Crystal, Space group, Case, Functional, Remark, Surface energy [J/m²]
PdAu3, P63/mmc, "(0001) surface, 9.4 Å film", DFT-r2SCAN, -, 1.0
(1 0 0)-oriented Hf3CSb surface, Cmcm, 5.2 Å thin film, DFT-HSE06, doubtful: it includes the strain energy of another functional's geometry, 2.2